Simulation summary

r2SCAN+rVV10 gives Ag₂HgSiSe₂S₂ [C2, #5] a shear modulus of 12 GPa and a Young's modulus of 34 GPa. r²SCAN predicts that TiV₄W [F4̄3m, #216] has a net magnetic moment of 0.00 μB/atom. r²SCAN predicts that MnCo [Pm3̄m, #221] has a volume of 11.5 Å³/atom. r²SCAN gives Zn2TiO4 [Imma] a net magnetic moment of 0.00 μB/atom. r²SCAN predicts that chalcopyrite-type ZnSnSb₂ has a net magnetic moment of 0.00 μB/atom. r2SCAN+rVV10 gives Bi₂In₃S₇(100) [Cmc2₁, #36] an ionization energy of 5.59 eV. r2SCAN+rVV10 predicts that inverse spinel Zn₂SnO₄(101) [Imma, #74] has an ionization energy of 5.14 eV. Experiment gives Zn2SnO4 (Fd-3m) an ionisation energy of 7.94 eV. Meep, on r2SCAN predicts that Y₅N₄ [P3̄m1, #164] (gap: HSE06, wavelength: 275, period: 100, width: 30, height: 150) has a wire-grid extinction ratio at 275 nm of 19.6 dB and a wire-grid transmittance at 275 nm of 56 %. r2SCAN+U gives Ca₄FeAl₅Si₆O₂₄(OH)₂ [Pm, #6] a volume of 10.4 Å³/atom. r2SCAN+rVV10 predicts that SrAu₂GeSe₄ [I222, #23] has a formation energy of -0.71 eV/atom. r²SCAN predicts that Ti₃NbC₄ [Cmmm, #65] has a bulk modulus of 276 GPa. GGA-PBEsol gives L21 Au₂HfIn a bulk modulus of 149 GPa.